TiN(001) on a Mg-terminated KMgF$_{3}$(001) substrate; r2SCAN+rVV10; spacing 2.26 Å
RuAl(110) on a NaCl(001) substrate; r2SCAN+rVV10 with HSE06 band edges; electron barrier 2.68 eV
Nb$_{4}$AlC$_{3}$(0001) [P6$_{3}$/mmc] on an IrO$_{2}$(101) [P4$_{2}$/mnm] substrate; r2SCAN+rVV10; work of separation 5.29 J/m²; shortest distance across 1.93 Å; contact potential -0.77 eV
Zr$_{5}$Al$_{3}$C(10-10) [P6$_{3}$/mcm] on a LaAsTe(001) [Pnma] substrate; r2SCAN+rVV10; shortest distance across 2.55 Å; interface dipole 0.96 eV
PbHf$_{0.25}$Ti$_{0.75}$O$_{3}$–LaAl$_{0.25}$Sc$_{0.75}$O$_{3}$ heterointerface, (001) orientation, at the in-plane lattice constant of LaAl$_{0.25}$Sc$_{0.75}$O$_{3}$; a dielectric-dependent hybrid with spin–orbit coupling (remark: this method failed a lab check: barrier for electrons); electron barrier from the first layer into the second 2.855 eV
Pnma PdGe(101) on I-42d MgGeP2(110); r2SCAN+rVV10 (remark: this method failed a lab check: work of separation); work of separation 1.62 J/m²
YPt$_{3}$(110) [Pm-3m] on a PtAl(110) [P2$_{1}$3] substrate; r2SCAN+rVV10; work of separation 4.19 J/m²; shortest distance across 2.46 Å; contact potential 0.28 eV
Mo$_{3}$Ge contact to O-terminated diamond(110); r2SCAN with HSE06 band edges (remark: this method failed its lab check); electron barrier 3.29 eV; hole barrier 2.01 eV
Re(0001) on a SrHfO$_{3}$(001) substrate; r2SCAN+rVV10 with HSE06 band edges; electron barrier 1.85 eV
In$_{0.375}$Ga$_{0.625}$P–In$_{0.625}$Ga$_{0.375}$P heterointerface, (001) orientation, at the in-plane lattice constant of GaAs; HSE06 with spin–orbit coupling; electron barrier from the first layer into the second -0.184 eV; hole barrier from the first layer into the second -0.022 eV; calculated first layer's gap 1.951 eV; calculated second layer's gap 1.745 eV
Pm-3m SrMg(110) on R-3 MnTiO3(10-14); r2SCAN+rVV10; shortest distance across 2.00 Å; interface dipole -0.87 eV
LaScO$_{3}$(100) [Pnma] on a Ta(110) [Im-3m] substrate; r2SCAN+rVV10 (remark: this method missed its lab check); static permittivity of the film along the normal 28.0
C in place of Si at the interface of Er3Si5(0001) on Si(111), 1.3×10¹⁴ per cm²; HSE06 hybrid DFT (remark: another sort of site lies lower; an idealized interface; the same calculation in r2SCAN failed its lab check); segregation energy (from the interior of Si) -0.07 eV; segregation energy (from the interior of Er3Si5) -0.79 eV; partition energy (inside Er3Si5 less inside Si) 0.72 eV
ZnS0.125Te0.875/GaSb on GaSb(110); HSE06 with spin–orbit coupling; hole barrier from the first layer into the second -0.799 eV; calculated first layer's gap 1.704 eV; calculated second layer's gap 0.593 eV
Ca(111) on a diamond-type C(001) substrate; r2SCAN+rVV10 (remark: this method failed its lab check); work of separation 2.97 J/m²; work of adhesion (at most twice the metal's surface energy) 1.12 J/m²; contact angle 0 degrees
Al$_{2}$O$_{3}$(01-12) [R-3c]/BAs(110) [F-43m] heterojunction; r2SCAN+rVV10 with HSE06 band edges; valence offset (film less substrate) -4.54 eV; conduction offset (film less substrate) 1.90 eV